Computed values

| Formula | Case | Theory | Remark | Adsorption energy relative to the isolated gas-phase atom (positive = exothermic) [eV] |
|---|---|---|---|---|
| a single Bi adatom on monolayer MoSe2 | unreacted with the surface | DFT-PBEsol | the same calculation in r2SCAN+rVV10 missed its lab check | 0.35 |
| single Re adatom on the Ti(0001) surface | unreacted with the surface | DFT-PBEsol | the same calculation in r2SCAN+rVV10 missed its lab check; includes a change of the slab's own moment; the program warned about an electronic state; the slab's magnetism may be an artefact | 7.46 |
| single Cu_ad on bare, dimerized Si(100) (buckled, p(2×2)) | unreacted with the surface | DFT-PBEsol | the same calculation in r2SCAN+rVV10 missed its lab check; may include a change of the surface itself; an atom lies within the surface; the intact adatom is only metastable | 3.77 |
| a single Ti adatom on bare NiAl(110) | unreacted with the surface | r2SCAN+rVV10 | this method missed its lab check | 3.90 |
| single Co adatom on α-cristobalite SiO2(101) with 4.9 NH2 per nm² | unreacted with the surface | DFT-PBEsol | the same calculation in r2SCAN+rVV10 missed its lab check; the surface is metastable, as it has a lower form | 2.31 |
| Zn_1 on clean TaC(100) | unreacted with the surface | RPBE | the same calculation in r2SCAN+rVV10 missed its lab check | 0.10 |
| single Mn adatom on bare C54-TiSi2(001) | unreacted with the surface | r2SCAN+rVV10 | this method missed its lab check; rests on an intact structure that is metastable against reacting with the surface; the thin slab distorts; the surface is metastable, as it has a lower form | 2.49 |
| a single Ni adatom on bare wurtzite ZnO(10-10) | unreacted with the surface | rev-vdW-DF2 | the same calculation in r2SCAN+rVV10 missed its lab check; the intact adatom is only metastable; the program warned about an electronic state | 2.53 |